Simulation summary

Al3MgGeS5 (P-3m1, no. 164)
functional: r²SCAN
volume: 22 Å^3/atom

AlIn3Te6 (Cm, no. 8)
functional: r²SCAN
formation energy from the elements: -0.5 eV atom⁻¹

IrBiSe (Pca2_1, no. 29)
functional: r2SCAN, from the elastic constants
longitudinal sound velocity v_l (polycrystalline average): 4.31 km s⁻¹
v_t (polycrystal): 2.48 km s⁻¹
Θ_D (elastic): 295 K

ScRbCl3 (P6_3/mmc, no. 194)
functional: HSEsol
net magnetic moment μ: 0.0 μB per atom

Ni4FeY (Cmmm, no. 65)
functional: PBEsol
computed band-gap energy: 0.0 eV

KGdC2O6 (C2/c, no. 15)
functional: r²SCAN
remark: the magnetic order is undecided
largest atom-resolved magnetic moment: 6.87 Bohr magnetons
magnetic polarization J: 0.00 T
magnetic energy difference ΔE = E_other − E_FM (lowest-energy other order): 0.0 meV per magnetic atom

defect chalcopyrite CdIn2Te4 (I-4)
functional: HSE06 with spin-orbit coupling
fraction of the CBM spin texture along a single axis (HSE06): 50 %
overall single-axis fraction of the CBM spin texture (HSE06): 50 %
valley splitting at the valence band maximum (HSE06): 0.000 meV
direct–fundamental bandgap difference ΔE_g in HSE06 with SOC: 0.00 eV

HfLaN3 (Pmmn, no. 59)
functional: HSE06
net magnetic moment μ: 0.0 μB per atom

PdNa2C2 (P-3m1, no. 164)
functional: r2SCAN+rVV10
density: 3.33 g/cm3
decomposition energy ΔE_d (compound minus competing phases): 43 meV per atom
E_coh: 4.42 eV atom⁻¹

anhydrite (calcium sulfate)
functional: DD-RSH-CAM
computed difference between the lowest direct and fundamental band gaps (E_dir − E_g) in DD-RSH-CAM: 0.51 eV

TlKF4 (I4_1/amd, no. 141)
functional: optB86b-vdW
density: 5.83 g/cm3
decomposition energy ΔE_d (compound minus competing phases): 58 meV per atom
measured: TlKF4 (P31): density = 5.65 g/cm³ (measured density)

Sr2MgO2Br2 (I4/mmm)
functional: r2SCAN+rVV10
density: 4.75 g/cm3
decomposition energy ΔE_d (compound minus competing phases): 37 meV per atom
E_coh: 4.82 eV atom⁻¹

PbHSBr (C2/m)
functional: r2SCAN+rVV10
density: 5.68 g/cm3
decomposition energy ΔE_d (compound minus competing phases): 6 meV per atom
E_coh: 3.12 eV atom⁻¹

Ag2BaSiS4 (I222, no. 23)
functional: r²SCAN
density: 4.56 g/cm3
decomposition energy ΔE_d (compound minus competing phases): -33 meV per atom
E_coh: 4.09 eV atom⁻¹

InY2NaSe4 (C2/m, no. 12)
functional: HSE06
computed band-gap energy: 1.7 eV

FeCsSiO4 (Pna2_1, no. 33)
functional: r²SCAN
formation energy from the elements: -2.4 eV atom⁻¹

PtSrGe (P6_3/mmc, no. 194)
functional: PBE
density: 7.99 g/cm3
decomposition energy ΔE_d (compound minus competing phases): 68 meV per atom
E_coh: 4.45 eV atom⁻¹
DOS at E_F: 0.72 per eV per atom

W2Br3Cl3 (P-62m, no. 189)
functional: r2SCAN+U+rVV10
formation energy from the elements: -0.8 eV atom⁻¹

LaKTe2 (R-3m, no. 166)
functional: HSEsol
net magnetic moment μ: 0.0 μB per atom

TaSeBr (P-1, no. 2)
functional: HSE06
computed band-gap energy: 0.5 eV

SnHgRb2Te4 (I-42m, no. 121)
functional: HSEsol
net magnetic moment μ: 0.0 μB per atom

Bi2LaO4Cl (P4/mmm, no. 123)
functional: HSE06+D3
net magnetic moment μ: 0.0 μB per atom

SnP7 (P-3, no. 147)
functional: HSE06
computed band-gap energy: 2.3 eV

Zn3Au2Ir (Amm2, no. 38)
functional: r²SCAN
formation energy from the elements: -0.2 eV atom⁻¹

LuCu3Fe4O12 (Im-3)
functional: PBE
net magnetic moment μ: 0.5 μB per atom

VTiCl6 (R-3, no. 148)
functional: PBE
volume: 23 Å^3/atom

Sn3Pt2 (P6_3/mmc, no. 194)
functional: r²SCAN
net magnetic moment μ: 0.0 μB per atom

SnInNi4Mn2 (P4/mmm, no. 123)
functional: r²SCAN
volume: 14 Å^3/atom

Rb2AuP (Cmcm)
functional: r2SCAN+rVV10
density: 5.47 g/cm3
decomposition energy ΔE_d (compound minus competing phases): -56 meV per atom
E_coh: 2.81 eV atom⁻¹

VIrO4 (Cmcm, no. 63)
functional: r²SCAN
computed band-gap energy: 0.7 eV

NiZr2S4 (Pm)
functional: r²SCAN
volume: 19 Å^3/atom

CoFeUSi2 (P4/nmm, no. 129), ISPIN = 1
functional: r²SCAN
formation energy from the elements: -0.4 eV atom⁻¹